When V12Al3As (vanadium aluminum arsenide) (Pmmm) is calculated with r2SCAN, the g(E_F) is 1.20 per eV per atom. When the Sr-Ca-Ag compound SrCa3Ag4 (P4/mmm) is calculated with r2SCAN, the g(E_F) is 0.78 per eV per atom. When Zr2Pd3In (P-3m1) is calculated with r2SCAN, the g(E_F) is 0.62 per eV per atom. When Ta3NbC4 (Cmmm) is calculated with r2SCAN, the g(E_F) is 0.31 per eV per atom. When the Mg-W-Rh compound Mg4WRh5 (P4/mmm) is calculated with r2SCAN, the g(E_F) is 0.52 per eV per atom. We ran r2SCAN on Cu4Si (copper silicide) (I4/m) and found that its g(E_F) is 0.25 per eV per atom. We ran r2SCAN on the Ca-Au-Ga compound Ca5AuGa4 (P4/mmm) and found that its g(E_F) is 0.47 per eV per atom. When the Sc-Zr-Ag compound Sc5Zr4Ag (P4/mmm) is calculated with r2SCAN, the g(E_F) is 1.06 per eV per atom. When HfTi2C (hafnium titanium carbide) (Cmmm) is calculated with r2SCAN, the g(E_F) is 0.72 per eV per atom. When the Dy-Mg-Pd compound DyMgPd (P-62m) is calculated with r2SCAN, the g(E_F) is 0.80 per eV per atom. When the Sc-Mg-Rh-In compound ScMg2Rh4In (P4/mmm) is calculated with r2SCAN, the g(E_F) is 0.36 per eV per atom. When the Li-Mg-Hg-Ga compound Li4Mg2HgGa (P-4m2) is calculated with r2SCAN, the g(E_F) is 0.29 per eV per atom. When the Y-Au-Ga compound YAuGa (P-6m2) is calculated with r2SCAN, the g(E_F) is 0.30 per eV per atom. We ran r²SCAN+rVV10 on PtCr2Te6 (P-31m) and found that its g(E_F) is 0.44 per eV per atom. When Ag2Te2Se3 (P-1) is calculated with r²SCAN+rVV10, the g(E_F) is 0.34 per eV per atom. We ran r2SCAN on Co2B (cobalt boride) (I4/mcm) and found that its g(E_F) is 0.41 per eV per atom. We ran r2SCAN on the Ti-V-Ir compound Ti4VIr3 (Pmmm) and found that its g(E_F) is 0.52 per eV per atom. We ran r2SCAN on the La-Ru-Cu compound La2RuCu3 (Cm) and found that its g(E_F) is 0.42 per eV per atom. We ran r2SCAN on CmSi2 (I41/amd) and found that its g(E_F) is 0.44 per eV per atom. We ran r2SCAN on AgCd2GaO4 (silver cadmium gallium oxide) (I-42m) and found that its g(E_F) is 0.011 per eV per atom. We ran r2SCAN on the V-Ga-Sn compound VGaSn (Pnma) and found that its g(E_F) is 0.38 per eV per atom. We ran r2SCAN on the Zr-Zn-Ga compound Zr6ZnGa5 (Immm) and found that its g(E_F) is 0.65 per eV per atom. When Rh4Ge3As (Pm) is calculated with r2SCAN, the g(E_F) is 0.27 per eV per atom. We ran r2SCAN on Zn2PdRh2NiMg2 (P-4m2) and found that its g(E_F) is 0.36 per eV per atom.